Calculated properties

Q: What does HSE give for Pt on Si's site next to interstitial C in diamond cubic Si [Fd-3m] (charge +1, spin 1/2, about Cs symmetry, nucleus: Si with 4 Si at 2.32 to 2.36 Å, 3.29 Å from the atom with the most spin, mean of 2 alike) (remark: the isotropic part lacks core polarization)?
A: The ²⁹Si HFC Axx (principal value of smallest magnitude) is -37.9 MHz, the median-magnitude eigenvalue of A(²⁹Si) is -38.5 MHz and the largest-magnitude principal value of the ²⁹Si hyperfine tensor is -56.1 MHz.

Q: What does HSE give for interstitial O paired with a vacancy on the Si sublattice in 4H-SiC [P63mc] (4H polytype, charge +1, spin 1/2, on the hexagonal site of Si, about Cs symmetry, nucleus: Si with 4 C at 1.88 to 1.89 Å, 4.59 Å from the atom with the most spin) (remark: a lower, rearranged state exists; the isotropic part lacks core polarization)?
A: The ²⁹Si HFC Axx (principal value of smallest magnitude) is -4.76 MHz, the median-magnitude eigenvalue of A(²⁹Si) is -4.89 MHz and the largest-magnitude principal value of the ²⁹Si hyperfine tensor is -8.66 MHz.

Task: estimate the HSE result for Sb replacing N in beta-Si3N4 (charge -1, spin 1/2, on the N site with 3 Si at a mean 1.74 Å, about Cs symmetry, nucleus: Si with 3 N at 1.76 to 1.83 Å and 1 Sb at 2.36 Å, with the most spin) (remark: this charge is never the stable one; the isotropic part lacks core polarization).
Answer: ²⁹Si HFC Axx (principal value of smallest magnitude) -438 MHz, median-magnitude eigenvalue of A(²⁹Si) -445 MHz and largest-magnitude principal value of the ²⁹Si hyperfine tensor -536 MHz